formula & symmetry & method & remark & conduction-band effective mass [m_e] & experiment \\
\hline
PdPtF$_{8}$ & Imm2, no. 44 & r2SCAN & doubtful & 3.14 & - \\
Ra2SrPo3 & P-3m1 & PBEsol & doubtful & 0.35 & - \\
Mg$_{2}$CdHgSe$_{4}$ & P3m1, no. 156 & r2SCAN & - & 0.12 & - \\
PbTa$_{2}$V$_{2}$O$_{11}$ & R-3m, no. 166 & r2SCAN & - & 1.04 & - \\
CaMgNbN$_{3}$ & C2, no. 5 & optB88-vdW & - & 0.60 & - \\
Hf3TiN4Se2 & Cm & HSE06 & - & 0.47 & - \\
Ag$_{4}$Hg$_{2}$SeSI$_{4}$ & Cm, no. 8 & PBEsol & - & 0.20 & - \\
BaHAt & P4/nmm & r2SCAN+SOC & - & 0.50 & - \\
CaSn$_{2}$Te$_{3}$ & P-3m1, no. 164 & r2SCAN+rVV10 & - & 0.19 & - \\
HfS$_{2}$ & C2/m, no. 12 & optB88-vdW & doubtful & 0.53 & - \\
YVO$_{4}$ & I4$_{1}$/amd, no. 141 & PBEsol & - & 1.11 & - \\
InGaS$_{2}$ & P2$_{1}$/m, no. 11 & PBEsol & - & 0.36 & - \\
CsRbK4Br6 & C2/m & r2SCAN+rVV10 & - & 0.39 & - \\
Ni$_{3}$PtO$_{8}$ & P-3m1, no. 164 & HSE06 & - & 0.92 & - \\
RbGeH$_{3}$ & P2$_{1}$/m, no. 11 & r2SCAN & - & 0.63 & - \\
SiC & P42/mnm & GFN1-xTB (tight binding) & - & 0.51 & SiC (alpha, wurtzite, P63mc): electron mass = 0.6 m_e (300 K) \\